First-principles data

PET-OMAD-S (machine-learned potential) run on La5Pb3Se (P6_3/mcm), neutral Se on the Pb site, 36-atom cell, from the pure elements finished: ΔE_f = -1.9 eV
r2SCAN+SOC run on Pd5CuAs (P4/mmm), neutral Pd on the Cu site, 28-atom cell, from the pure elements (remark: doubtful: it includes the strain energy of another functional's geometry) finished: ΔE_f = 0.2 eV
r2SCAN run on Sc2GeN (R-3m), neutral Sc vacancy, 28-atom cell, from the pure elements finished: ΔE_f = 3.4 eV
mBEEF run on ZrWMoS6, neutral Mo on the S site (next to 2 Mo and 1 W) in a sheet, 27-atom cell, from the pure elements (remark: doubtful: it includes the strain energy of another functional's geometry) finished: ΔE_f = 3.4 eV
r2SCAN run on Ga4PAsSb2 (Pmm2), neutral Ga on the P site, 32-atom cell, from the pure elements finished: ΔE_f = 1.6 eV
r2SCAN run on CuGaCr4S8 (F-43m), neutral Cu-on-S antisite (next to 3 Cr and 1 Cu), 28-atom cell, from the pure elements (remark: not the ground state) finished: ΔE_f = 3.9 eV
HSE06 run on AuCu6Sn5 (P-6m2), neutral Cu interstitial, 36-atom cell, from the pure elements (remark: doubtful: it includes the strain energy of another functional's geometry) finished: ΔE_f = -0.8 eV
PBEsol run on Ag5Cu2 (I4/mmm), neutral Ag vacancy (site 3 of 3), 35-atom cell, Ag-rich finished: ΔE_f = 1.0 eV
PBEsol run on Sc2C (discandium carbide) (R-3m), neutral Sc vacancy, 36-atom cell, Sc-rich finished: ΔE_f = 4.2 eV
rVV10 run on Hf5S2Se6Te2 (P3m1), neutral Se vacancy (site 1 of 6), 45-atom cell, from the pure elements finished: ΔE_f = 3.6 eV
PBEsol run on PdNi2Ge2Si (P4mm), neutral Pd vacancy, 24-atom cell, from the pure elements finished: ΔE_f = 1.4 eV
PBEsol run on SrPtAl6 (P4/mmm), neutral Sr interstitial, 32-atom cell, from the pure elements finished: ΔE_f = 2.4 eV
HSE06 run on MgZnO2 (I-42d), neutral O vacancy, under +0.75% of biaxial strain in the (001) plane, 32-atom cell, from the pure elements (remark: doubtful: it includes the strain energy of another functional's geometry) finished: ΔE_f = 5.0 eV
PBEsol run on MgTiPt6 (P4/mmm), neutral Pt on the Mg site, 32-atom cell, from the pure elements finished: ΔE_f = 2.8 eV
HSE06 run on InCdGaF6 (P312), neutral F interstitial, 27-atom cell, from the pure elements (remark: doubtful: it includes the strain energy of another functional's geometry) finished: ΔE_f = -2.0 eV
PBEsol run on Co3Ag2Cu3 (Cm), neutral Co vacancy (next to 2 Ag, 4 Co and 6 Cu), 24-atom cell, from the pure elements finished: ΔE_f = 0.9 eV